Calculated properties

With WC, we obtain for intermetallic AlMn (P4/mmm) (under biaxial strain of +2.4% in the (001) plane, other dimensions fixed) (remark: not the ground state) a total magnetic moment per atom of 0.00 Bohr magnetons per atom.

Calculations on rubidium mercury fluoride (Rb<sub>2</sub>HgF<sub>6</sub>) (Fm-3m) (in the Cs<sub>2</sub>HgF<sub>6</sub> lattice) with DFT (LDA) yield a DOS near E<sub>F</sub> (about ±0.2 eV) of 0.994 states/eV per atom.

Calculations on C<sub>6</sub>Al<sub>2</sub>Cl<sub>10</sub>N<sub>2</sub>S<sub>4</sub> (P-1) ([001] axis strained uniaxially by +1%) with HSE06+D3 yield a theoretical energy gap of 1.52 eV.

Calculations on BaMgLaTaO<sub>6</sub> (F-43m) with MS2 yield a theoretical minimum vertical band gap of 3.725 eV.

With DFT-HSE06, we obtain for rocksalt YC a formation energy per atom of 0.09 eV atom⁻¹.

With DFT-PBEsol, we obtain for intermetallic PtNi<sub>8</sub> (I4/mmm) (spin-restricted) a volume of 10.9 Å³ per atom.

With r2SCAN+rVV10, we obtain for hafnium palladium selenide (HfPd<sub>2</sub>Se<sub>6</sub>) (C2/m) ((010) in-plane biaxial strain of +2%) an E<sub>strained</sub> − E<sub>unstrained</sub> of 3.881 meV per atom and an average of the two in-plane principal stresses (tension taken as positive) of 1.298 GPa.

Calculations on intermetallic PdCoFe<sub>4</sub> (P4/mmm) with DFT-PBEsol yield a volume of 11.8 Å³ per atom.

With DFT-r2SCAN, we obtain for intermetallic LiNbIrGa (F-43m) a m<sub>e</sub>* of 0.30 m_0.

With DFT-PBEsol, we obtain for intermetallic Hf<sub>4</sub>MoIr<sub>3</sub> (I4/mmm) a volume of 17.1 Å³ per atom.

Calculations on In<sub>5</sub>GaAs<sub>2</sub>Sb<sub>4</sub> (Cm) ((010) in-plane biaxial strain of -0.5%) with PET-OMat-S (machine-learned potential) yield an E<sub>strained</sub> − E<sub>unstrained</sub> of 0.422 meV per atom and an average of the two in-plane principal stresses (tension taken as positive) of -0.413 GPa.

Calculations on Ge3SnSe2Te2 (P4mm) (-0.8% uniaxial strain along [110]) with WC yield a theoretical minimum vertical band gap of 0.390 eV.

With DFT-HSE06, we obtain for monteponite (CdO) ((001) in-plane biaxial strain of -0.8%) (remark: doubtful) a theoretical minimum vertical band gap of 2.184 eV. Measurements on CdO (Fm-3m) find a smallest direct gap of 2.29 eV (polycrystal, Burstein-shifted, degenerate n-type, 0.9-1.6e20 electrons per cm3, photocurrent quantum-yield spectra).

Calculations on sodium lithium tantalum oxide (NaLiTa<sub>2</sub>O<sub>6</sub>) (R3) (R3 atomic arrangement with 50% mixed pairs) with SevenNet-l3i5+D3(BJ) (machine-learned potential) yield a volume of 12.1 Å³ per atom.

Calculations on CdZn<sub>5</sub>S<sub>5</sub>Se (P3m1) with DFT-PBEsol (remark: doubtful) yield an average electronic part of the relative permittivity of 6.302 and a long-wavelength refractive index n<sub>∞</sub> averaged over polarisation directions of 2.510.

Calculations on ZnCdGe<sub>2</sub>P<sub>2</sub>As<sub>2</sub> (C2) (+1.5% [010]/[100] shear strain) with DFT-HSE06 yield a theoretical minimum vertical band gap of 1.276 eV, a hole effective mass (harmonic mean over directions) of 0.182 m_0, an E<sub>strained</sub> − E<sub>unstrained</sub> of 0.868 meV per atom and a shearing stress (τ) of 0.821 GPa.

With DFT-PBEsol, we obtain for Mn2Co3Au3 (Pmmm) a B<sub>0</sub> of 176 GPa.

Calculations on potassium aluminum telluride (KAlTe<sub>2</sub>) (P4<sub>2</sub>/m) ((001) in-plane biaxial strain of +3%) with SOGGA yield a volume of 48.2 Å³ per atom.

With DFT-r2SCAN, we obtain for intermetallic CoAuAgIn (F-43m) (remark: not the ground state) a total magnetic moment per atom of 0.47 Bohr magnetons per atom.

Calculations on Pb<sub>2</sub>GeMgTe<sub>4</sub> (Cmmm) (under 2 GPa pressure) with DFT-r2SCAN yield a volume of 30.0 Å³ per atom.

With MACE-MPA-0 (machine-learned potential), we obtain for TaNiGe (P4/nmm) a formation energy per atom of -0.37 eV atom⁻¹.

With DFT-r2SCAN, we obtain for Re3Pt12Cu (P4/mmm) (+4.5% shear strain between [001] and [100]) a mean nearest-neighbor separation of 2.693 angstrom, a shortest Pt–neighbor distance in the first coordination shell of 2.671 angstrom and a longest Pt–neighbour distance in the first coordination sphere of 2.910 angstrom.

With rev-vdW-DF2, we obtain for In2SnF4 (I4/mmm) (on the lattice of In2PbF4) an onset energy of strong light absorption (abs. coeff. 10/μm) of 2.428 eV, an optical reflectance for 589 nm light of 25.52 %, a real refractive index (589 nm) of 3.041, an optical extinction coefficient at a wavelength of 589 nm of 0.024, a real refractive index (193 nm) of 1.567 and an optical extinction coefficient at a wavelength of 193 nm of 1.184.

Calculations on intermetallic Ti<sub>3</sub>V<sub>3</sub>MoCo (Fmmm) with DFT-HSE06 yield a DOS near E<sub>F</sub> (about ±0.4 eV) of 0.814 states/eV per atom.